Formula & Space group & System & Theory & Remark & Result \\
\hline
BP & F-43m, #216 & three-layer twin on (111), for the pair of interfaces, repeat distance 55 Å & r2SCAN meta-GGA & not checked against measurements; a shift away from the gap comes only from the repetition & computed band gap reduction 0.004 eV; valence band maximum relative to that of the perfect crystal 0.041 eV; conduction band offset relative to the perfect crystal (positive upward) 0.037 eV \\
gas-phase dissociative electron attachment e⁻ + SiCl3(Me-amd) → SiCl3⁻ + Me-amd & - & Me-amd: N,N'-dimethylacetamidinato & B2GP-PLYP-D3(BJ)//ωB97X-D3(BJ) & not checked against measurements & thermochemical threshold at 0 K 1.60 eV \\